Computed values

r²SCAN+rVV10 run on SnSe₃ (1 0 2) surface [#11] finished: surface energy = 0.2 J m-2
r²SCAN+rVV10 run on Ag₂Ga₂Se₃S [#5] finished: energy cost of the most favourable interchange of two atoms of different species = 1.53 eV
r2SCAN run on Al4SiC4 [Pnma] finished: theoretical density = 3.04 g/cm3, E_coh = 5.70 eV per atom; vs experiment: Al4SiC4 (hexagonal, P63mc): density 3.03 g/cm³
HSE06 run on thallium gallium ditelluride [#140] finished: theoretical VBM–CBM gap = 0.9 eV; vs experiment: band gap 1.2 eV (indirect)
PBEsol against the same mixture relaxed again run on Ba₂Co(PO₄)₂ [#14], compare: mixture finished: ΔE vs. competing-phase mixture (PBEsol) = 32 meV atom⁻¹
r2SCAN run on Na₂Ca₃Cl₈ [#166] finished: incompressibility = 20 GPa
HSE06 run on magnesium thioindate [#91] finished: theoretical minimum direct band gap = 2.24 eV
PBEsol run on Zr4TlC3 [P63/mmc], (0001) surface finished: surface energy = 1.7 J m-2
r2SCAN run on Ca₃GaN₃ [#14] finished: total magnetic moment per atom = 0.0 μB per atom
r2SCAN run on Cs16BrF15 [Fm-3m], (211) surface (remark: perhaps lowered by a distortion) finished: surface energy = 0.2 J m-2
HSE06 run on In₆MoO₁₂ [#148] finished: smallest HSE06 direct gap between the first and second conduction bands near the band edge (up to 5 eV) = 0.07 eV
RPBE run on Mn₅Ge (0 1 0) surface [#11], slab: large (remark: relaxed again to a volume 11% smaller than its try's) finished: ΔE_H (RPBE) = -0.63 eV, ΔE_Cl (RPBE) = -1.60 eV, ΔE_H* − ΔE_Cl* (RPBE) = 0.97 eV
r²SCAN+D4 run on GST-124 (0001) surface [#160] finished: surface energy = 0.1 J m-2
r2SCAN run on forsterite (dimagnesium silicate) finished: modulus of rigidity = 84 GPa, modulus of elasticity in tension = 208 GPa; vs experiment: shear modulus 80.5 GPa (forsterite), Young's modulus 201 GPa (orthorhombic, polycrystal, 293 K)
r2SCAN run on TaVC₂ (101̄4) surface [#166] finished: work function φ = 3.9 eV
r2SCAN run on Zr₂Nb₂Rh (1 1 2) surface [#139] finished: surface energy = 2.1 J m-2
r2SCAN run on TbRhAs [#62] (remark: 4f moments left out) finished: total magnetic moment per atom = 0.0 μB per atom
r²SCAN+rVV10 run on Sc₁₂Ni₆Te [#204] finished: modulus of rigidity = 33 GPa, modulus of elasticity in tension = 87 GPa
r²SCAN+U+rVV10 run on Li4Mn3Cl10 [Cm] (remark: the magnetic order is undecided) finished: total magnetic moment per atom = 0.1 μB per atom
r2SCAN run on Ce2Ni5C3 [P4/mbm] finished: modulus of rigidity = 55 GPa, modulus of elasticity in tension = 146 GPa
r2SCAN run on Er₅Si₃ (101̄0) surface [#193] finished: surface energy = 1.5 J m-2
r2SCAN run on β1-NiZn [P4/mmm] finished: theoretical density = 8.91 g/cm3, energy above the convex hull of competing phases = -51 meV atom⁻¹, E_coh = 3.32 eV per atom, density of states at the Fermi level = 0.27 per eV per atom
r²SCAN+rVV10 run on ordered Mg₀.₇₅Cd₀.₂₅Se [#215] finished: elongation of the equilibrium morphology = 1, degree of flatness of the equilibrium particle shape = 1, area-averaged γ of the equilibrium crystal shape (ECS) = 0.60 J m-2, ΔEf (5 nm particle) = -1.136 eV per atom, equilibrium morphology sphericity = 0.908
r2SCAN run on Ca₂NiIrO₆ [#14] finished: incompressibility = 157 GPa
r2SCAN run on CsAuTe [#51] finished: theoretical VBM–CBM gap = 1.5 eV
evGW0 from r²SCAN run on tetraarsenic triselenide [#62] finished: evGW0 direct band gap = 2.60 eV
r2SCAN run on Ba₂SiSe₄ [#11] finished: total magnetic moment per atom = 0.0 μB per atom
r²SCAN+rVV10 run on aluminium sulphide [#167] finished: total magnetic moment per atom = 0.0 μB per atom
r²SCAN+rVV10 run on Ta₃Al (1 1 0) surface [#63] finished: work function φ = 4.2 eV
r2SCAN run on ZrTiIr [#129] finished: modulus of rigidity = 71 GPa, modulus of elasticity in tension = 186 GPa
r2SCAN run on CrZr₇O₁₆ [#1] finished: ΔEf = -3.5 eV per atom
r2SCAN run on La₃Au₄ (145̄0) surface [#148] finished: work function φ = 3.0 eV